Computed values

MS-B86bl gives neutral antisite silicon on the nickel sublattice (SiNi) in Nb2Ni3Si (space group R-3m, No. 166) (24-atom host supercell) a density of electronic states g(E) within roughly 0.4 eV on either side of the Fermi level of 1.025 states/eV per atom. r²SCAN predicts that a neutral aluminum vacancy (VAl) in MgYAu4Al2 (space group R-3m, No. 166) (32-atom host supercell) has a mean radial shift ⟨Δr⟩ of the defect's first neighbours (negative if inward) of 0.064 Å and a maximum host-atom displacement of 0.386 Å. r²SCAN gives a (001)-oriented film of MoCoGe (~14 Å thick, indexed on the ordered crystal's axes, outermost Mo replaced by Ta) (remark: doubtful) a WF of 4.34 eV. r2SCAN+rVV10 gives a neutral oxygen vacancy (VO) in CsK2CoO2 (space group I4/mmm, No. 139) (30-atom host supercell) (remark: doubtful: the cell isn't fully relaxed) a net spin magnetization integrated over the cell of 10 Bohr magnetons and a maximum atom-resolved spin moment of 1.869 Bohr magnetons. GW (G0W0@r2SCAN) gives the (100) surface of CuNb2O6 (space group P-1) (7.3 Å film) (remark: not the ground state) a calculated bandgap energy of 3.71 eV. As measured, CuNb2O6 (phase not stated) has a band gap of 1.9 eV (powder, p-type, solution combustion synthesis, calcined at 600 C). r²SCAN predicts that Ir8Cu2Al5Ga (space group Amm2, No. 38) has a mean atomic volume of 13.3 Å3/atom. GGA-PBEsol predicts that Rb4PtAs2 (space group R-3m, No. 166) (remark: without LO-TO splitting) has a top zone-centre optical mode of 263 cm^-1. HSE predicts that the (110) facet of Cs2LuAgF6 (space group Fm-3m, No. 225) (6.4 Å thick) has a calculated bandgap energy of 4.88 eV. r²SCAN predicts that a (001)-oriented film of PtNi2 (thickness of about 11 Å, with substitution of the outermost Ni by Cu) has a calculated bandgap energy of 0.00 eV. r²SCAN gives silicon at the gallium position (SiGa) in BaZnGa (space group P-6m2, No. 187) (1 out of 8) a density of electronic states g(E) within roughly 0.4 eV on either side of the Fermi level of 0.723 states/eV per atom. GGA-PBEsol gives K2Ag2GeSe4 (space group Fddd) an E_form of -0.60 eV/atom. HSE gives the (110) surface of LaTaO4 (space group Cmc21) (3.8 Å film) a calculated Eg (direct) of 5.578 eV.